Within GGA-PBEsol, BaAu2SiTe3Se (P1) is found to have a formation energy of -0.53 eV per atom. Ba4Tl3InSb4 (Cm) was studied in optPBE-vdW, where its formation energy equals -0.72 eV per atom. Within r²SCAN, WNbGe2Si2 (Cm) is found to have a formation energy of -0.21 eV per atom. Within r²SCAN, Hg3Mg4Se7 (R3) is found to have a formation energy of -0.94 eV per atom.